DFT results

1. regular Si-O bond near the SiO2/Si(001) interface, 0.5 Å into the Si from interface 1, total charge 0, reaction: Si-O + H2 → Si-H + H-O: r2SCAN+rVV10 (remark: one path at one site in one model; not checked against measurements) energy of the initial state relative to the neutral site alone and H2 in the gas 0.02 eV, energy of the transition state relative to the neutral site alone and H2 in the gas 2.10 eV, energy of the final state relative to the neutral site alone and H2 in the gas 1.01 eV
2. regular Si-O bond near the interface of SiO2 on the polar faces of 4H-SiC (model 3), 0.2 Å into the amorphous SiO2 from interface 1, the Si face, (0001), of 4H-SiC against SiO2, total charge 0, reaction: Si-O + H2 → Si-H + H-O: RPBE (remark: one path at one site in one model; not checked against measurements) energy of the initial state relative to the neutral site alone and H2 in the gas 0.36 eV, energy of the transition state relative to the neutral site alone and H2 in the gas 2.29 eV, energy of the final state relative to the neutral site alone and H2 in the gas 0.38 eV
3. regular Al-O bond near the interface of orthorhombic HfO2(100) on amorphous Al2O3, 1.1 Å into the amorphous Al2O3 from interface 1, total charge 0, reaction: Al-O + H2 → Al-H + H-O: r2SCAN+rVV10 (remark: one path at one site in one model; may include a change elsewhere in the stack; not checked against measurements) energy of the initial state relative to the neutral site alone and H2 in the gas 1.83 eV, energy of the final state relative to the neutral site alone and H2 in the gas 2.07 eV
4. oxygen vacancy (V_O) close to the interface between amorphous HfO2 and amorphous SiO2 (model 2), 0.3 Å into the amorphous HfO2 from interface 1, total charge 0, reaction: the O vacancy + H2 → 2 H on its cations: HSE06 hybrid DFT (remark: one path at one site in one model; the H2 is bound to the site; may include a change elsewhere in the stack; the start is hardly a minimum; not checked against measurements) energy of the initial state relative to the neutral site alone and H2 in the gas 0.95 eV
5. oxygen vacancy (V_O) close to the interface between amorphous SiO2 and amorphous InGaZnO4 (model 2), 0.5 Å into the amorphous InGaZnO4 from interface 2, total charge 0, reaction: the O vacancy + H2 → 2 H on its cations: HISS (remark: one path at one site in one model; not checked against measurements) energy of the initial state relative to the neutral site alone and H2 in the gas 0.40 eV, energy of the transition state relative to the neutral site alone and H2 in the gas 1.67 eV, energy of the final state relative to the neutral site alone and H2 in the gas -0.57 eV
6. near-interfacial O vacancy in the am-Al2O3/SnO(001) heterostructure, 6.0 Å into the amorphous Al2O3 from interface 1, total charge 0, reaction: the O vacancy + H2 → 2 H on its cations: HISS (remark: one path at one site in one model; not checked against measurements) energy of the initial state relative to the neutral site alone and H2 in the gas 0.32 eV, energy of the transition state relative to the neutral site alone and H2 in the gas 0.79 eV, energy of the final state relative to the neutral site alone and H2 in the gas -1.40 eV
7. O-vacancy defect near the interface between Al2SiO5 and GaN(0001), 2.4 Å into the amorphous Al2SiO5 from interface 1, the Ga face, (0001), of GaN against Al2SiO5, total charge 0, reaction: Si-Si + H2 → Si-H + H-Si: HSE06 hybrid DFT (remark: one path at one site in one model; the reactants have a lower arrangement; not checked against measurements) energy of the initial state relative to the neutral site alone and H2 in the gas 1.19 eV
8. O vacancy (V_O) near the interface in La-doped HfO2 on SiO2 on Si(001), 4.8 Å into the amorphous HfO2 from interface 2, the first interface of SiO2 with HfO2, total charge 0, reaction: the O vacancy + H2 → 2 H on its cations: HISS (remark: one path at one site in one model; the reactants have a lower arrangement; not checked against measurements) energy of the initial state relative to the neutral site alone and H2 in the gas -0.03 eV